a Ta vacancy in a stack of amorphous SiO2 between TaN(001) electrodes with 4.0 more O per nm² (interface 1, electrode-side interfacial plane, coordination 5 N + 1 O, 8.0×10^13 cm^-2) was studied in r²SCAN (remark: one site in one model; includes another atom's leaving its site), where its minimum O–N separation across the vacancy equals 2.59 angstrom.